Calculated properties

Within r2SCAN+U, MnV2O6 (C2/c) is found to have an elastic shear modulus of 28 GPa and an E of 72 GPa. Ti3W2N6 (R-3m, rhombohedral) was studied in r2SCAN, where its elastic shear modulus equals 53 GPa and its E equals 139 GPa. Within r2SCAN, Mg6Pd5HfBr36 (P321, trigonal) is found to have an elastic shear modulus of 8 GPa and an E of 20 GPa. Ni7PtGa16S32 (C2/m) was studied in r2SCAN+rVV10, where its elastic shear modulus equals 26 GPa and its E equals 66 GPa. Within r2SCAN, Ca2TaN3 (Cmc21, orthorhombic) is found to have an elastic shear modulus of 41 GPa and an E of 107 GPa. Within r2SCAN+rVV10, yttrium metaborate (P-1, triclinic) is found to have an elastic shear modulus of 61 GPa and an E of 157 GPa. Within r2SCAN+U, Cu5GaGe5BO18 (P1, triclinic) is found to have an elastic shear modulus of 26 GPa and an E of 69 GPa. barium bismuthate (P21/c, monoclinic) was studied in r2SCAN, where its elastic shear modulus equals 31 GPa and its E equals 81 GPa. Within r2SCAN+rVV10, CsSc18As12Te9 (P-62m, hexagonal) is found to have an elastic shear modulus of 20 GPa and an E of 52 GPa. Hg4Zn3BeSe8 (P-4, tetragonal) was studied in r2SCAN+rVV10, where its elastic shear modulus equals 22 GPa and its E equals 59 GPa. Within r2SCAN+rVV10, Au2ScInO4 (R-3m, rhombohedral) is found to have an elastic shear modulus of 38 GPa and an E of 106 GPa. Within r2SCAN, Ti6Pt7Ge5Sb2 (P1, triclinic) is found to have an elastic shear modulus of 41 GPa and an E of 113 GPa. Within r2SCAN+rVV10, tin tetrachloride (P21/c, monoclinic) is found to have an elastic shear modulus of 5 GPa and an E of 14 GPa. Within r2SCAN, TiCuSi (P4/nmm, tetragonal) is found to have an elastic shear modulus of 91 GPa and an E of 228 GPa. Within r2SCAN+rVV10, SiOS3 (R-3, rhombohedral) is found to have an elastic shear modulus of 11 GPa and an E of 27 GPa. Within r2SCAN, AlTi3SiN6 (P21/m, monoclinic) is found to have an elastic shear modulus of 128 GPa and an E of 316 GPa. Within r2SCAN+rVV10, Ti15S28 (P-3, trigonal) is found to have an elastic shear modulus of 35 GPa and an E of 84 GPa. Within r2SCAN, ScAuGe (P63mc, hexagonal) is found to have an elastic shear modulus of 51 GPa and an E of 132 GPa. Within r2SCAN, Ta2WCo2Au2 (I4/mmm, tetragonal) is found to have an elastic shear modulus of 57 GPa and an E of 155 GPa. Within r2SCAN, LiMnPd14S16 (Cm, monoclinic) is found to have an elastic shear modulus of 30 GPa and an E of 83 GPa. Within r2SCAN+rVV10, La5Os2Si2Sb2O3Br (P4/nmm, tetragonal) is found to have an elastic shear modulus of 35 GPa and an E of 92 GPa. CsPt3In4Ga (P6/mmm, hexagonal) was studied in r2SCAN+rVV10, where its elastic shear modulus equals 28 GPa and its E equals 69 GPa. Hf2CP (P63/mmc, hexagonal) was studied in r2SCAN, where its elastic shear modulus equals 138 GPa and its E equals 334 GPa. Within r2SCAN+rVV10, Ni6P2S (P-62m, hexagonal) is found to have an elastic shear modulus of 14 GPa and an E of 42 GPa. ScNi2 (Fd-3m) was studied in r2SCAN, where its elastic shear modulus equals 68 GPa and its E equals 178 GPa. CdGa32Al3N36 (P3m1, trigonal) was studied in r2SCAN, where its elastic shear modulus equals 107 GPa and its E equals 272 GPa. CuVO4 (Imma) was studied in r2SCAN, where its elastic shear modulus equals 49 GPa and its E equals 126 GPa. Within r2SCAN, Mg3Al2O6 (R-3m, rhombohedral) is found to have an elastic shear modulus of 74 GPa and an E of 183 GPa. Ru4ZnAl2Sn (P4/mmm, tetragonal) was studied in r2SCAN+rVV10, where its elastic shear modulus equals 106 GPa and its E equals 273 GPa. Ag2SnSe2S (Cmc21, orthorhombic) was studied in r2SCAN+rVV10, where its elastic shear modulus equals 11 GPa and its E equals 31 GPa. Nd4Si2PO8Cl (P21/m, monoclinic) was studied in r2SCAN, where its elastic shear modulus equals 56 GPa and its E equals 138 GPa. Li3GeTeSe2 (P21/c) was studied in r2SCAN+rVV10, where its elastic shear modulus equals 12 GPa and its E equals 30 GPa.